Q: What does B3LYP-D4/C-PCM give for the corner-site SiH-Si bond of a Si10 cluster model of H-terminated Si(111), oxidized in water by ClO⁻ (stepwise oxidative pathway, 1 M etchant, 3 added explicit waters) (remark: this method missed its lab check; only the oxidant's O transfer was searched, and its Cl transfer may be much faster)?
A: The Gibbs energy rise at 25 °C (between the two points that set ωB97M-V's barrier) is 58.4 kJ/mol.

Q: What does DFT-r2SCAN give for an O atom (bonded to 1 In and 3 Ga; 3.00 Å from the defect) at an O vacancy with one H 5.5 Å away (charge +1; as H on metal; the missing O was bonded to 1 In and 2 Ga; the metals nearest to the vacant site are Ga at 1.8 Å, Ga at 2.1 Å, In at 2.3 Å, Ga at 2.8 Å and Ga at 3.3 Å) in amorphous In-Ga-Zn-O (In:Ga:Zn = 2:3:1) (remark: such values missed their lab check; a learned potential made the glass)?
A: The quadrupole coupling C_Q of ¹⁷O is 2.66 MHz and the field-gradient asymmetry η is 0.67.

Task: estimate the DFT-r2SCAN result for a vacant oxygen site near the boundary between amorphous SiO2 and the (-201) face of β-phase Ga2O3 (5.1 Å into the amorphous SiO2 from interface 1, total charge 0, reaction: Si-Si + H2O → Si-OH + H-Si) (remark: one path at one site in one model; an end point may not be fully relaxed; the path dips below its end; only H's modes are counted, with one too many at the saddle; not checked against measurements).
Answer: zero-point correction to the forward barrier (with hydrogen) -0.109 eV, zero-point correction to the forward barrier (with deuterium) -0.077 eV, zero-point correction to the reverse barrier (with hydrogen) -0.046 eV, zero-point correction to the reverse barrier (with deuterium) -0.032 eV, zero-point correction to the reaction energy (with hydrogen) -0.063 eV and zero-point correction to the reaction energy (with deuterium) -0.045 eV

Q: What does binary-encounter-Bethe (BEB) theory on G0W0 levels//ωB97X-D3(BJ) give for gaseous InF2Br (name: bromodifluoroindium) (remark: not checked against measurements)?
A: The total electron-impact ionization cross section at 100 eV is 9.81 Å², the total electron-impact ionization cross section at 200 eV is 8.48 Å², the total electron-impact ionization cross section at 500 eV is 5.41 Å² and the total electron-impact ionization cross section at 1000 eV is 3.40 Å².